Calculated properties

| crystal | system | functional | remark | 0 K dissociation energy [eV] |
|---|---|---|---|---|
| gas-phase bond cleavage in XeF3⁻ yielding XeF2 + F⁻ | - | ωB97M-V//ωB97X-D3(BJ) | not checked against measurements | 1.04 |
| gas-phase dissociation TeH(NEtMe)⁺ → TeH + NEtMe⁺ (rearranged) | - | ωB97M-V//ωB97X-D3(BJ) | not checked against measurements; the ion is at best metastable | -0.63 |
| gas-phase dissociation Hdmap⁺ → CH3CH(CH2)OH + NMe2⁺ | parent molecule: 1-dimethylamino-2-propanol | ωB97M-V//ωB97X-D3(BJ) | not checked against measurements; a ground state's spin is unsure; the ion is taken intact, though it has a lower isomer | 4.73 |
| gas-phase dissociation (CH2SiCl2)2⁻ → C2H4Cl3Si2 (SMILES Cl[Si]1C[Si](Cl)(Cl)C1) + Cl⁻ | parent molecule: 1,1,3,3-tetrachloro-1,3-disilacyclobutane | ωB97M-V//ωB97X-D3(BJ) | not checked against measurements | 1.78 |